zincite (ZnO), complex formed by substitutional Mg on the Zn site and substitutional Li on the Zn site (Mg_{Zn}–Li_{Zn}), charge 0, spin 1/2, about Cs symmetry, nucleus: Zn with 4 O at 1.93 to 2.02 Å, 2.02 Å from the atom with the most spin; PBEsol on HSE06 geometries (remark: another electronic state than HSE06's; the isotropic part lacks core polarization); ⁶⁷Zn isotropic hyperfine interaction A_iso -9.55 MHz; axial hyperfine parameter b(⁶⁷Zn) (where A∥ = a + 2b) 2.16 MHz